First-principles data

Crystal	Space group	System	Functional	Remark	Result
FeNiI4	P21/m	sheet, 1 layer	rVV10	-	mean nearest-neighbor separation 2.788 angstrom; thickness between the outermost atoms 3.380 angstrom; a-axis lattice constant 3.995 angstrom; lattice parameter b 13.90 angstrom
L12 Fe3Al	-	neutral missing Fe atom, periodic cell with 32 atoms	DFT-PBEsol	-	DOS within ~0.4 eV of E_F 0.761 states/eV per atom; spin polarization around the Fermi energy -29.90 %; maximum atom-resolved spin moment 2.352 Bohr magnetons
AuYGe	Cmc21	Hf atom occupying an Y lattice site, 1 in every 8 substituted	PET-OMat-S (machine-learned potential)	-	energy of substitution 1.68 eV
TaHfSi (010)	Ima2	12.6-Å-thick slab	DFT-PBEsol	-	DOS within ~0.2 eV of E_F 0.799 states/eV per atom
Ga3InSeS3	P3m1	-	PBE+D3(BJ)	-	average volume per atom 23.6 Å^3/atom
Ga4Te3Se	-	2D sheet	PBE+D3(BJ)	doubtful	VBM depth below vacuum 5.43 eV
Ga5AlTe3Se3	-	2D sheet	HSEsol	-	calculated band-gap energy 2.14 eV
CdPbSeTe (11-20)	R3m	4.4-Å-thick slab	HSE06@PBE	-	calculated band-gap energy 2.69 eV